Calculated properties

In experiments on unstrained ZnCu2SiTe4 (tetragonal, I-42m), the band gap is 1.47 eV. HSE06 hybrid DFT gives stannite ZnCu2SiTe4 (+2.4% equibiaxial strain in (001)) a calculated smallest direct gap of 0.989 eV.
MS-PBEl predicts that tetragonal PtRh2Y3 in #123 has a volume of 20.5 Å³ per atom.
r2SCAN meta-GGA predicts that La2Y2In2O in I4/mmm has a volume of 27.5 Å³ per atom.
optB88-vdW predicts that tetragonal Cu2ScLuO2Se2 in #99 has a calculated band gap of 1.16 eV.
MACE-MPA-0 (machine-learned potential) gives TiNbRu2Co2 in Imm2 a formation energy of -0.19 eV per atom.
rVV10 predicts that monoclinic C6H8N2O2 in #14 (pressure: 4.5 GPa) has a lowest optical phonon at the zone centre (negative if imaginary) of 70.42 cm⁻¹.
HSE06 hybrid DFT gives RuCo2Ni2Si10 in R3m (at 6 GPa) a density of states within about 0.4 eV of the Fermi level of 0.204 states/eV per atom.
r2SCAN meta-GGA gives rhombohedral WMnAg2O6 in #146 an onset of strong absorption (10 per μm) of 2.048 eV, a reflectance at 589 nm of 28.85 %, a refractive index at 589 nm of 3.235, an extinction coefficient at 589 nm of 0.502, a refractive index at 193 nm of 1.631 and an extinction coefficient at 193 nm of 1.056.
PET-OMat-S (machine-learned potential) predicts that tetragonal BiYTe in #129 has an elastic constant C44 of 20.48 GPa, a Poisson's ratio (Hill average) of 0.283, a longitudinal speed of sound in a polycrystal of 3.340 km/s, a transverse speed of sound in a polycrystal of 1.839 km/s and an elastic Debye temperature of 195.8 K.
DFT-LDA gives orthorhombic SnAu3Sr4 in #25 (remark: doubtful: it includes the strain energy of another functional's geometry) a formation energy of -0.71 eV per atom.
mTASK gives Bi2SiN2O2 in P-3m1 a hole mass (harmonic mean over directions) of 1.249 m_e and a median energy of the optical transitions of 6.216 eV.
HSE06 hybrid DFT predicts that rhombohedral Mo3NbHf2 in #166 ((0001) plane strained biaxially by +2%, remaining dimensions unchanged) has a calculated band gap of 0.00 eV.
DFT (PBEsol) predicts that tetragonal Sr2CuWO6 (strontium copper tungstate) in #87 (-1.5% equibiaxial strain in (100)) has a density of states within about 0.2 eV of the Fermi level of 0.332 states/eV per atom, an energy relative to the unstrained cell of 4.408 meV/atom and a mean in-plane stress, positive in tension of -3.604 GPa.
GFN1-xTB (tight binding) predicts that monoclinic NiCo2MoSi5 in #8 (uniaxial strain ε = -0.5% along [001]) has a volume of 14.8 Å³ per atom.
DD-PBE0 gives NaYIn2Br6 in R3 a calculated band gap of 4.74 eV.
LDA (VWN) gives hcp elemental ruthenium a density of states within about 0.2 eV of the Fermi level of 0.790 states/eV per atom and a mean Fermi velocity of 6.807 10⁵ m/s.
HSEsol predicts that an isolated sheet of Mo2S2SeTe (remark: doubtful) has an electron affinity of 4.37 eV.
HISS predicts that orthorhombic CuK2C2O6 in #43 has a calculated band gap of 4.97 eV.
HSE06 hybrid DFT gives monoclinic NiKSbBr2Cl4 in #5 a calculated band gap of 3.10 eV.
rev-vdW-DF2 predicts that trigonal Ti2W2STe7 in #156 has a formation energy of -0.37 eV per atom.
rev-vdW-DF2 gives monoclinic RuCuBr6 in #12 a net magnetic moment of 0.12 μB per atom.
DFT (PBEsol) gives Mg5PbSSe5 in R3 (on the lattice of Mg5HgSSe5) a calculated band gap of 1.46 eV.
r2SCAN meta-GGA gives orthorhombic CuBaSO in #47 (uniaxial strain ε = -0.75% along [001]) a volume of 20.1 Å³ per atom.
HSE06 hybrid DFT gives rhombohedral RhRbS2 in #160 a calculated smallest direct gap of 2.425 eV and a hole mass (harmonic mean over directions) of 1.253 m_e.